compound, space group, functional, result
KNaGa2Cl8, No. 148, r2SCAN+rVV10, "electrons per atom (filled shells, K 3p) 6.0; band centre from the valence band top (filled shells, K 3p) -11.40 eV; electrons per atom (filled shells, Ga 4s) 0.8; band centre from the valence band top (filled shells, Ga 4s) -7.40 eV; electrons per atom (filled shells, Ga 4p) 1.5; electrons per atom (filled shells, Cl 3p) 5.5"
VPO4, Pnma, r2SCAN+U, energy above hull 38 meV/atom; density 3.46 g/cm³
CdMnIn4S8, No. 81, r2SCAN+rVV10, volume 25.0 Å³ per atom
BaGaF5, No. 19, r2SCAN, electron mass (along a) 0.56 m_e; electron mass (along c) 0.60 m_e; electron mass (along b) 0.61 m_e
MnPd14Ge, No. 38, r2SCAN, volume 14.9 Å³ per atom
antiperovskite Co3CuN, -, r2SCAN, states at the Fermi level per eV per atom of its element (Co 3d) 0.47; states at the Fermi level per eV per atom of its element (Cu 3d) 0.067; states at the Fermi level per eV per atom of its element (N 2p) 0.079
Ba2GdGaS5, No. 2, r2SCAN+rVV10, energy of formation -2.07 eV per atom
LiTlPbF4, No. 11, r2SCAN, energy of formation -2.48 eV per atom